{"formula": "aminated monoclinic HfO2(001), with 3.8 bridging NH2 and 3.8 bridging OH per nm², then modified (NH2 replaced by Br: 2.8 per nm²)", "case": "recoil ejection of Br from the surface, kick along the outward normal to the Br atom, which has 2 Br-Hf bonds to the surface and lies 0.15 Å below the highest atom, 1.06 nm² cell at 0 K", "xc": "RPBE on r2SCAN geometries", "remark": "not checked against measurements", "rigid dissociation energy for loss of neutral Br (no atoms relaxed) [eV]": 4.40}